Simulation summary

CrSn2 in P6222, no. 180; DFT-HSE06; calculated bandgap energy: 0.00 eV
Co2Ni3Pt3Al4 in Pm, no. 6, at 15 GPa; DFT-r2SCAN; distance from platinum to the furthest atom in its first coordination sphere: 2.751 Å; volume strain εV: -6.962 %
ZrS3 in P21/m, no. 11, under +2.25% shear between [001] and [010]; PET-MAD-S 1.6+D3(BJ) (machine-learned potential); strain energy: 0.698 meV atom⁻¹; τ_shear: 0.476 GPa
Ru3Ag2NiAl2 in P4/mmm, no. 123; PET-OMat-S (machine-learned potential); single-crystal elastic constant C44: 90.02 GPa; Poisson's ratio νH in the Hill approximation: 0.360; polycrystalline longitudinal sound velocity: 4.836 km/s; polycrystalline shear wave velocity: 2.263 km/s; Debye temperature from elastic constants: 311.4 K